Calculations on In4P3As (P3m1) (under uniaxial strain of +0.8% in the [0001] direction) with PET-MAD-S 1.6 (machine-learned potential) yield a strain energy of 0.534 meV/atom and a uniaxial stress σ (positive in tension) of 0.838 GPa.